Calculated properties

formula & symmetry & system & method & remark & result \\
\hline
clean Si$_{0.5}$Ge$_{0.5}$(001)-2×1 slab & - & band of the Si-Si stretch of SiH2 bonded to C and Si (mixed with the motion of the slab's own bonds; one mode per cell) at the reacting site after the step SiH3CH3(g) → SiH2CH3* + H* (at the two atoms of one dimer (bare Si and bare Si)), 2.5 nm² surface cell & rev-vdW-DF2 & not checked against measurements; the product may have lower forms & infrared intensity (per cell, field normal to the surface) 0.6 km/mol \\
freestanding ($\bar{1}$11)-oriented monoclinic ZrO$_2$ (P21/c) thin film with a thickness of 6 cation layers & - & 2 × H$_2$O on each surface, 1 Sr replacing Zr with 1 O vacancy per 44 Å², dopants in the midplane layers & LDA on r2SCAN+rVV10 geometries & not checked against measurements; sensitive to the arrangement of H & magnitude of the change on doping in the vacuum-level step 0.05 eV \\
wurtzite AlN & P63mc & Ge on Al's site next to Ge on Al's site, charge -1, spin 1/2, about Cs symmetry, nucleus: Al with 4 N at 1.85 to 1.89 Å, 5.0 Å from the atom with the most spin & HSE06 & this charge is never the stable one & quadrupole coupling eQVzz/h of ²⁷Al 1.46 MHz; field-gradient asymmetry η 0.80; net spin on the atom (in its Voronoi cell) 0.003 electrons; net s spin on the atom (in its PAW sphere) 0.001 electrons; net p spin on the atom (in its PAW sphere) 0.001 electrons \\
diffusion of the pair of substitutional S and a vacancy on Si sites along the coincidence interface of Si-terminated NiSi2(111) with O-terminated α-quartz SiO2(0001) & - & near-coincidence 7:4 cell, rotated through 19.1°, SiO$_2$ layer under 2.4% and 2.4% in-plane strain & PBEsol & the same calculation in r2SCAN missed its lab check; an idealized interface; metastable, as the host can rebuild around the defect; a lower path may exist & migration barrier (along [-101]) 3.07 eV; migration barrier (along [1-21]) 3.07 eV; migration barrier in the easiest direction minus the bulk's 1.67 eV; migration barrier in the easiest direction minus the bulk's, plus the segregation energy 0.30 eV \\
free-standing (010) slab of polar orthorhombic (Pca21) HfO$_2$ with 6 cation layers & - & polar axis c, 2×1 cell, bare, doped with 2 Gd for Hf and 1 O vacancy per 53 Å² cell, dopants in the second cation layer at the face with the higher vacuum level before doping & LDA on r2SCAN+rVV10 geometries & the same calculation in r2SCAN+rVV10 missed its lab check; includes the doped film's leaving its phase with the dopants in the middle & segregation energy from the film's middle (negative if favorable) 0.186 eV per Gd \\
an O vacancy with added S near the interface of amorphous ZrO2 on amorphous Al2O3 & - & 0.1 Å into the amorphous Al2O3 from interface 1 & r2SCAN & one site in one model; a metastable level in HSE06; includes a wider rearrangement of the stack; an unsure charge correction; the same calculation in HSE06 missed its lab check & transition level above valence band of amorphous ZrO2 (+4/+3) 1.70 eV; transition level above valence band of amorphous ZrO2 (+3/+2) 0.28 eV \\
ZB InP & - & Tc substitutional on In (TcIn), lowest formation energy configuration for each q & DD-r2SCAN & - & transition level above valence band (+2/+1) 0.12 eV; pressure coefficient of the transition level's height above the valence band (+2/+1) -30 meV/GPa; pressure coefficient of the transition level's depth below the conduction band (+2/+1) 118 meV/GPa \\
B$_2$Hf & P6/mmm & Co substitutional on B (CoB) & PBEsol on r2SCAN geometries & not checked against measurements; may not be converged with the cell's size & solution energy (against bulk Co and bulk B) 2.74 eV \\
the reaction RhCl(PF3)2* + Al* → Rh(PF3)2* + AlCl* on Rh(100) & - & - & rev-vdW-DF2 & the barrier may be far too high, as the path may not begin at the reactant's lowest pose & Rh-Cl distance in the transition state (breaking bond) 3.50 Å; Cl-Al distance in the transition state (forming bond) 2.71 Å; magnitude of the transition state's imaginary frequency (rigid slab) 117 cm-1; net Bader charge on the adsorbate in the transition state 0.82 e; zero-point correction to the forward barrier 0.00 eV \\
HfO$_4$Zr & Pc & Al-H pair (Al$_{\mathrm{Zr}}$–H$_{\mathrm{i}}$), polar orthorhombic phase, Hf and Zr in alternate (001) planes, charge -1, spin 1/2, about C1 symmetry, nucleus: Hf with 7 O at 2.05 to 2.27 Å, 3.28 Å from the atom with the most spin & HSE06 & hardly checked against measurements for such a metal; this charge is never the stable one; the isotropic part lacks core polarization & isotropic ¹⁷⁷Hf hyperfine coupling a -9.81 MHz; axial ¹⁷⁷Hf hyperfine coupling b (A∥ = a + 2b) 3.68 MHz \\
fcc Cu symmetric tilt Σ5 (210)/[001] GB with V solute & - & areal solute density 1/0.86 nm⁻² & r2SCAN & only its sign was checked against measurements & Rice-Wang change in the work of separation per solute atom (negative if embrittling) (solute at its most stable site on either fracture surface) 0.07 eV; change in the work of separation per area (solute at its most stable site on either fracture surface) 0.01 J/m² \\
amorphous mixed oxide of indium, gallium and zinc in the atomic proportions 1:3:6 & - & O atom (of those within 4 Å) whose 1s level changes most at interstitial H (charge -1) & HSE06 ΔSCF on r2SCAN geometries & not checked against measurements; a learned potential made the glass; without the cell's charged background, about 0.2 eV higher per unit of positive charge; some sites include a lasting rearrangement of the glass; most sites probably have a lower form & core-level O 1s binding-energy shift (relative to its element's mean in the defect-free film, mean over 32 sites) -0.27 eV; core-level O 1s binding-energy shift (relative to its element's mean in the defect-free film, lowest of 32 sites) -0.99 eV; core-level O 1s binding-energy shift (relative to its element's mean in the defect-free film, highest of 32 sites) 0.80 eV; core-level O 1s binding-energy shift (relative to its element's mean in the defect-free film, mean over the 5 sites where it's bonded to 2 Ga and 1 Zn) -0.08 eV; core-level O 1s binding-energy shift (relative to its element's mean in the defect-free film, mean over the 9 sites where it's bonded to 1 Ga and 2 Zn) -0.49 eV; core-level O 1s binding-energy shift (relative to its element's mean in the defect-free film, mean over the 7 sites where it's bonded to 1 Ga and 3 Zn) 0.01 eV \\
thermal ALD of Ni on Ni(111) from NiCp(NO), then NH3 & - & doses: 10 Pa for 2 s then 100 Pa for 10 s, with 5 s purges & a mean-field microkinetic model on r2SCAN+rVV10//rev-vdW-DF2 (worse than guessing on published processes) & this model missed its lab check; the model has no sink for the precursor's carbon, so any that stays limits growth; saturation is unsure, as dense layers rebuild the surface; self-limited growth & net Ni growth per cycle (400 °C) 3.7 atoms/nm² \\
the reaction CH3NH* → CH3* + NH* on Al/Cu-terminated θ-CuAl2(101) & - & - & harmonic transition-state theory on rev-vdW-DF2 & this method missed its lab check on barriers & log10 of the forward rate constant in s⁻¹ (200 °C) -6.6; log10 of the forward rate constant in s⁻¹ (300 °C) -3.0; log10 of the forward rate constant in s⁻¹ (400 °C) -0.4; log10 of the backward rate constant in s⁻¹ (300 °C, per site at unit coverages) -7.7 \\
β-Ga$_2$O$_3$ & C2/m & Ca-vacancy pair (CaGa–VGa), 4-fold O-coordinated Ga site (mean distance 1.84 Å) and 6-fold O-coordinated Ga site (mean distance 2.00 Å), total magnetic moment 1 μB for q = -1 and 0 μB for q = -2 & HISS & one charge is never the lowest (negative U); such values missed their lab check & vertical emission energy if radiative (electron capture at charge -1) 0.44 eV; vertical photoionization energy (electron release from charge -2) 4.12 eV \\
La-for-Hf substitution at the (010)-plane 180° ferroelectric domain wall in o-phase (Pca2_1) HfO$_2$ & - & with the tetragonal pattern reversed and the polar layers in register, which is locally Pbca, at -2% biaxial strain across the polar axis, charge -1, defect at (0, 0, 0) of the non-polar parent's cell, one defect per 52 Å² of wall, wall moving with oxygen crossing the cation plane & r2SCAN+rVV10 & not checked against measurements & barrier for the same area of wall without the defect 0.739 eV \\